Simulation summary

Q: What does LAK on r²SCAN geometries give for an O atom (bonded to 2 In and 1 Zn; 3.27 Å from the defect) at interstitial H (charge +1; as a hydroxyl; nearest metals In at 2.5 Å, In at 2.7 Å, In at 2.7 Å, Zn at 2.8 Å and Zn at 3.0 Å) in amorphous In-Ga-Zn oxide (In:Ga:Zn = 5:1:6) (remark: such values missed their lab check; a learned potential made the glass)?
A: The electric quadrupole coupling constant C_Q of the O-17 nucleus is 2.27 MHz.

Task: estimate the HSE06 on r²SCAN geometries result for an O atom (bonded to 2 Ga and 1 Zn; 1.77 Å from the defect) at interstitial H (charge -1; as a hydroxyl; nearest metals Ga at 2.5 Å, Ga at 2.7 Å, In at 2.8 Å, Ga at 3.2 Å and Zn at 3.2 Å) in amorphous InGaZnO4 (remark: such values missed their lab check; a learned potential made the glass; it may ionize in a larger cell; metals trap two of the electrons, and in HSE06 such forms are almost never as stable as charge +1; includes a lasting rearrangement of the glass).
Answer: electric quadrupole coupling constant C_Q of the O-17 nucleus 3.28 MHz

Q: What does r2SCAN meta-GGA give for an O atom (bonded to 3 Ga; 3.80 Å from the defect) at interstitial H (charge -1; as H on metal; nearest metals Ga at 1.5 Å, Ga at 2.0 Å, Ga at 3.2 Å, Zn at 3.3 Å and Ga at 3.6 Å) in amorphous Ga-Zn oxide (Ga:Zn = 5:1) (remark: such values missed their lab check; a learned potential made the glass; usually not the lowest form at this charge; includes a lasting rearrangement of the glass)?
A: The electric quadrupole coupling constant C_Q of the O-17 nucleus is 4.45 MHz and the quadrupole asymmetry parameter η is 0.66.

Q: What does LAK on r²SCAN geometries give for an O atom (bonded to 2 Ga and 1 Zn; 3.49 Å from the defect) at interstitial H (charge -1; as a hydroxyl; nearest metals Zn at 2.6 Å, Zn at 2.6 Å, Zn at 2.6 Å, Zn at 2.7 Å and Zn at 2.7 Å) in amorphous gallium zinc oxide with an atomic Ga:Zn ratio of 2:1 (remark: such values missed their lab check; a learned potential made the glass; metals trap two of the electrons, and in HSE06 such forms are almost never as stable as charge +1; includes a lasting rearrangement of the glass; the sign means little, as η is near 1)?
A: The electric quadrupole coupling constant C_Q of the O-17 nucleus is 4.19 MHz.